First-principles data

Crystal	Symmetry	System	Theory	Remark	Result
HfVGa (100) surface	P4/nmm	7.4 Å thick	LDA	doubtful: it includes the strain energy of another functional's geometry	specific surface energy 2.52 J m-2
ordered GaP0.25As0.75	Cm	Te at the As position (Te_As) (site 6 of 6), 1/12 substitution	LDA	doubtful: it includes the strain energy of another functional's geometry	energy of substitution 1.07 eV
hexagonal K3Bi (0001) surface	P63/mmc	16.3 Å thick	PBEsol	-	IP 2.42 eV
BaMg2O3 (100) surface	Immm	3.5 Å thick	PBEsol	-	specific surface energy 1.11 J m-2
Mg3NiO4	Cmmm	-	PBEsol	-	formation energy from the elements -2.22 eV/atom
BaCuCoF6 (100) surface	C2	8.4 Å thick	PBEsol	-	specific surface energy 0.35 J m-2
Hf5Rh4Cu	P4/mmm	-	LDA	-	D(E) averaged from about 0.4 eV below to about 0.4 eV above EF 0.810 states/eV per atom
güggenite (MgCu2O3)	-	N at the O position (N_O) (4-fold site), 1/24 substitution	r²SCAN	-	a 4.028 angstrom; unit-cell parameter b 9.332 angstrom; lattice parameter c 3.175 angstrom; mean dopant-site bond length (CN = 4) 1.976 angstrom; relative change in volume per atom -0.146 %
La3Cu2Al3	P21/m	Zn substituting for Al (9-fold site), 1 in 12	r²SCAN	-	D(E) averaged from about 0.4 eV below to about 0.4 eV above EF 0.704 states/eV per atom
Ti4Co3	P63/m	-	PBEsol	-	V/N 13.3 A^3/atom
ZnWO4	P2/c	Ga at the W position (Ga_W), Ga doping level: 25%	r²SCAN	-	M_tot per cell 3 μB; maximum local spin moment 0.835 μB
Rh5Si3 (010) surface	Pbam	10.1 Å thick	WC	-	D(E) averaged from about 0.2 eV below to about 0.2 eV above EF 0.587 states/eV per atom
V6B3C	C2/m	-	HSE06	doubtful: it includes the strain energy of another functional's geometry	energy relative to the composition-weighted average of V3C2 and V3B2 in their Cmcm forms -85.70 meV atom⁻¹
NbVI6	P-31m	neutral antisite vanadium on the I sublattice, 24-atom supercell	HSE06+D3(BJ)	doubtful	computed maximum bandgap in the neighbourhood of the Fermi energy 0.884 eV; computed energy separation between the highest filled and lowest empty states 0.884 eV; M_tot per cell 6 μB; maximum local spin moment 2.602 μB
Hf5PtZn4	P4/mmm	Al at the Zn position (Al_Zn) (next to 8 Hf, 1 Pt and 5 Zn), 1/16 substitution	r²SCAN	-	a 3.346 angstrom; lattice parameter c 15.92 angstrom; mean dopant-site bond length (CN = 14) 3.048 angstrom; relative change in volume per atom 0.270 %
RbNaMgO2	C2/c	(001) surface, 4.6 Å film	SevenNet-l3i5 (machine-learned potential)	-	specific surface energy 0.56 J m-2